Computed values

r2SCAN+U run on Li6Mn5SbO12 [C2] finished: Mn 3d PDOS per atom integrated over occupied states = 5.0, normalized first moment of the occupied Mn 3d projected density of states about the VBM = -3.83 eV, Sb 5s PDOS per atom integrated over occupied states = 0.7, normalized first moment of the occupied Sb 5s projected density of states about the VBM = -9.43 eV, Sb 5p PDOS per atom integrated over occupied states = 1.1, normalized first moment of the occupied Sb 5p projected density of states about the VBM = -6.37 eV
r2SCAN run on Fe6GaAl5 [Cmmm] finished: Fe 3d PDOS per atom integrated over occupied states = 6.8, occupied Fe 3d band center relative to the Fermi level = -2.83 eV, Ga 4s PDOS per atom integrated over occupied states = 1.1, occupied Ga 4s band center relative to the Fermi level = -7.89 eV, Ga 4p PDOS per atom integrated over occupied states = 2.6, occupied Ga 4p band center relative to the Fermi level = -4.35 eV
r2SCAN run on Ag2SbAsSe4 [Imma] finished: Ag 4d PDOS per atom integrated over occupied states = 9.8, occupied Ag 4d band center relative to the Fermi level = -4.17 eV, Sb 5s PDOS per atom integrated over occupied states = 1.9, occupied Sb 5s band center relative to the Fermi level = -8.83 eV, Sb 5p PDOS per atom integrated over occupied states = 2.5, As 4s PDOS per atom integrated over occupied states = 2.0
r2SCAN+rVV10 run on CdB12H12 [Cc] finished: Cd 4d PDOS per atom integrated over occupied states = 10, normalized first moment of the occupied Cd 4d projected density of states about the VBM = -7.58 eV, B 2p PDOS per atom integrated over occupied states = 2.4, normalized first moment of the occupied B 2p projected density of states about the VBM = -2.78 eV, H 1s PDOS per atom integrated over occupied states = 1.0, normalized first moment of the occupied H 1s projected density of states about the VBM = -2.88 eV
r2SCAN run on Y3Sc2Al3O12 [Ia-3d] finished: Y 4d PDOS per atom integrated over occupied states = 1.1, normalized first moment of the occupied Y 4d projected density of states about the VBM = -2.36 eV, Sc 3d PDOS per atom integrated over occupied states = 1.2, normalized first moment of the occupied Sc 3d projected density of states about the VBM = -2.33 eV, Al 3p PDOS per atom integrated over occupied states = 0.7, normalized first moment of the occupied Al 3p projected density of states about the VBM = -2.90 eV
r2SCAN run on BaAuZn2 [Cmcm] finished: Ba 5p PDOS per atom integrated over occupied states = 6.0, occupied Ba 5p band center relative to the Fermi level = -14.15 eV, Au 5d PDOS per atom integrated over occupied states = 9.8, occupied Au 5d band center relative to the Fermi level = -5.04 eV, Zn 3d PDOS per atom integrated over occupied states = 10, occupied Zn 3d band center relative to the Fermi level = -7.42 eV
r2SCAN run on KNaLaNbO5 [P4/nmm] finished: Nb 4d PDOS per atom integrated over occupied states = 2.6, normalized first moment of the occupied Nb 4d projected density of states about the VBM = -3.07 eV, O 2p PDOS per atom integrated over occupied states = 4.9, normalized first moment of the occupied O 2p projected density of states about the VBM = -1.68 eV
r2SCAN+rVV10 run on Sn3Te2Se [C2/c] finished: Sn 5s PDOS per atom integrated over occupied states = 1.9, occupied Sn 5s band center relative to the Fermi level = -6.64 eV, Sn 5p PDOS per atom integrated over occupied states = 1.9, Te 5s PDOS per atom integrated over occupied states = 1.8, occupied Te 5s band center relative to the Fermi level = -11.89 eV, Te 5p PDOS per atom integrated over occupied states = 4.3